We ran r²SCAN on Mg2PtGa2 in C2/m and found that its formation energy is -0.53 eV per atom.